near-interface oxygen vacancy in a-ZrO₂/a-Al₂O₃, 5.4 Å into the amorphous ZrO2 from interface 1, at a site bonded to 3 Zr
functional: r²SCAN
remark: one site in one model; shallow levels aren't counted; a lower structure may be missing
equilibrium charge state for EF = E_VBM of a-ZrO₂: 2 e
stable charge state at the CBM of amorphous ZrO₂: 0.00 e

clean monoclinic HfO₂(-111) substrate after CF₂ adsorption, coverage 0.76 per nm², intact
functional: HSE06-D3//r²SCAN+rVV10
remark: not checked against measurements; at best metastable, as a reacted form is lower in r2SCAN+rVV10
ΔE_ads (negative means binding): -2.03 eV

amorphous SiO₂ with a free OH density of 1.4 nm⁻², etch step (*O)3Si(OH) + HCl(g) → (*O)3SiCl + H2O(g) (HCl replacing OH), at the Si that starts bonded to O at 1.62, O at 1.63, O at 1.65 and O at 1.66 Å, whose 1.62 Å bond breaks, 1.45 nm² cell
functional: HSE06-D3(BJ)//r²SCAN+rVV10 with a ωB97M-V cluster correction
remark: r2SCAN+rVV10 missed its lab check on barriers; one patch of a glass that a learned potential made; one site of one small amorphous model; the surface is metastable, as it has a lower form
activation energy from the adsorbed state: 1.15 eV
saddle-point energy relative to the separated-reactant asymptote: 0.79 eV
Ea,rev (from adsorbed products): 0.73 eV

surface reaction cyclo[CH₂CH₂CH₂CHCH]* → cyclo[CH₂CH₂CHCHCH]* + H* over the Si-terminated (111) plane of CoSi₂
functional: harmonic transition-state theory on rev-vdW-DF2
remark: this method missed its lab check on barriers
log10 of the forward rate coefficient in s⁻¹ at 200 °C: 7.3
log10 of the forward rate coefficient in s⁻¹ at 300 °C: 8.4
log10 of the forward rate coefficient in s⁻¹ at 400 °C: 9.2
log10 of the backward rate constant in site⁻¹ s⁻¹ at 300 °C and unit coverages: 7.8
log10 of the reactive uptake coefficient per gas-surface collision at T = 300 °C: -3.3

a-Si₃N₄ with an areal density of 4.3 per nm² for NH₂ and 4.3 per nm² for NH, reaction NH2* + triazole → C2H2N3* + NH3 (triazole = 1,2,4-triazole), 1.16 nm² cell
functional: optB88-vdW//r²SCAN+rVV10
remark: r2SCAN+rVV10 missed its lab check on barriers; a lower path may exist; its edge-sharing tetrahedra may be unusually reactive; one patch of a glass that a learned potential made; the slab has a lower form
activation barrier from the adsorbed state: 1.35 eV
ΔE‡ relative to the separated reactants: 0.21 eV

bare Si0.5Ge0.5(100), with buckled dimers (p(2×2)) versus amorphous SiO2 with 4.1 OH per nm², initial uptake of SiCl4 with no inhibitor, precursor at 10 Pa
functional: transition-state theory on optB88-vdW//r²SCAN+rVV10 (no better than guessing on published processes)
remark: r2SCAN+rVV10 missed its lab check on sticking probabilities; first steps on ideal surfaces, not a film's selectivity; one patch of a glass that a learned potential made; the limits are for a further step that takes 1 s or no time; the reference surface relaxed to a lower form; the slab has a lower form; this approach missed its lab check on selectivity; uptake on bare SiGe is rough
lower bound of the base-10 logarithm of the relative uptake rate on bare SiGe versus SiO₂ at 500 °C: 3.8
lower bound of the base-10 logarithm of the relative uptake rate on bare SiGe versus SiO₂ at 600 °C: 2.1
upper bound on log10 of the uptake rate ratio of bare SiGe to SiO₂ at 500 °C: 5.0
upper bound on log10 of the uptake rate ratio of bare SiGe to SiO₂ at 600 °C: 4.7

gas-phase dissociative electron attachment e⁻ + GaH2(NHtBu) → GaH2⁻ + NHtBu
functional: r²SCAN-D4//ωB97X-D3(BJ)
remark: not checked against measurements
thermochemical threshold at 0 K: 2.42 eV

gas-phase dissociation BMe3(NH3) → BMe3 + NH3
functional: ωB97M-V//ωB97X-D3(BJ)
remark: not checked against measurements
D_0: 0.51 eV

zinc-blende InAs (F-43m), Sb on As's site, neutral
functional: PBEsol (partly with r²SCAN force constants) + T-matrix
remark: not checked against measurements; the host's gap nearly or wholly closes in this functional
ν_res for phonon scattering: 1.2 THz

tetragonal zirconia (P4₂/nmc, no. 137), Cu on the Zr site, with the pure elements as reservoirs
functional: rev-vdW-DF2 with HSE06 band edges
remark: not checked against measurements
defect formation enthalpy with the Fermi energy at midgap: 9.32 eV
energetically most favorable charge state, Fermi level halfway between VBM and CBM: -2 e

reaction Ti(CH3CH(CH3)O)4(g) + 2 SiH2Cl2(g) → TiSi2(s) + 4 CH3C(CH3)O(g) + 2 H2(g) + 4 HCl(g)
functional: rev-vdW-DF2
remark: this method missed its lab check, putting depositions too far uphill
reaction energy without zero-point or thermal corrections: 8.33 eV
free energy change of the reaction at 200 °C, 1 bar of each gas: 2.71 eV
free energy change of the reaction at 300 °C, 1 bar of each gas: 1.71 eV
free energy change of the reaction at 400 °C, 1 bar of each gas: 0.70 eV

amorphous Si₂N₂O with 1.7 × 10¹⁴ NH₂/cm², 3.4 × 10¹⁴ OH/cm² and 3.4 × 10¹⁴ NH/cm², etch step (*NH)(*O)SiF2 + H2O(g) → (*NH)SiF2(OH) + *OH (H2O breaking the Si-O back bond; once the site has reacted with 1 HF), at the Si that starts bonded to F at 1.58, F at 1.60, O at 1.62 and N at 1.68 Å, whose 1.62 Å bond breaks, 1.18 nm² cell
functional: transition-state theory on RPBE//r²SCAN+rVV10
remark: r2SCAN+rVV10 missed its lab check on barriers; a higher saddle may lie on the way; its edge-sharing tetrahedra may be unusually reactive; one patch of a glass that a learned potential made; one site of one small amorphous model; the surface is metastable, as it has a lower form
log10 reaction rate (s⁻¹ per free site, from gas, 1 Torr, 25 °C): -27.2
log10 reaction rate (s⁻¹ per free site, from gas, 1 Torr, 250 °C): -14.9
log10 reaction rate (s⁻¹ per free site, from gas, 1 Torr, 600 °C): -8.2
log10 of the rate constant in s⁻¹ for reaction from the adsorbed state at 25 °C: -18.8

the aqueous cleavage of the Si-N bond of Si(NHSiH3)2(NH2)-NHSiH3 (a cluster model of silicon nitride) by acid hydrolysis with H3O⁺, 3 further explicit waters, etchant at 1 mol/L, associative path
functional: ωB97M-V/C-PCM//B3LYP-D4
remark: this method missed its lab check; the change with temperature is unreliable; ωB97M-V's Si-N barriers are far below those from measured etch rates
log10 of the pseudo-first-order Eyring rate constant per bond in s⁻¹ at 80 °C and 1 mol/L etchant: 5.7
log10 of the pseudo-first-order Eyring rate constant per bond in s⁻¹ at 160 °C and 1 mol/L etchant: 6.3

bare W(110) slab, reaction HfCp(NMe2)3 → C11H22HfN3* + H* (by C-H scission; HfCp(NMe2)3 = (cyclopentadienyl)tris(dimethylamido)hafnium), 1.13 nm² cell
functional: RPBE//r²SCAN+rVV10
remark: r2SCAN+rVV10 missed its lab check on barriers; crowded by its periodic images
ΔE‡ relative to the separated reactants: 0.70 eV

a-InZnO (In:Zn = 2:1), O atom (neighbours Zn at 2.01 Å (which has 4 O), In at 2.11 Å (5 O), In at 2.11 Å (6 O); 2.48 Å from the defect) at an O vacancy holding one H (charge -1; as H on metal; the missing O was bonded to 3 In and 1 Zn; nearest metals Zn at 1.8 Å, In at 1.8 Å, In at 2.2 Å, Zn at 2.9 Å and In at 3.2 Å)
functional: LAK ΔSCF on r²SCAN geometries
remark: not checked against measurements; a learned potential made the glass; it may ionize in a larger cell; metals trap two of the electrons, and in HSE06 such forms are almost never as stable as charge +1; without the cell's charged background, about 0.2 eV higher per unit of positive charge
ΔBE(O 1s) relative to the O mean in the defect-free film: -0.82 eV

bare TiN(100), reaction [C5HF6O2]* + Ru(tmm)(CO)3 → [C5HF6O2]Ru(tmm)(CO)2* + CO (Ru(tmm)(CO)3 = tricarbonyl(trimethylenemethane)ruthenium) at a full inhibitor layer of hexafluoroacetylacetone (enol) (bound by Hhfac → C5HO2F6* + ½ H2; 2.8 per nm²), less one molecule per cell,, 1.78 nm² cell, gas at 10 Pa
functional: transition-state theory on r²SCAN+rVV10
remark: not checked against measurements; a structure isn't fully relaxed; from a constrained structure, not a true saddle; its electronic state is in doubt; with estimated vibrations
log10 of the prefactor of the reaction from the adsorbed state in s⁻¹ at 250 °C: 11.3
lg(k/s⁻¹) for the reaction starting from the adsorbed state, 250 °C: -18.1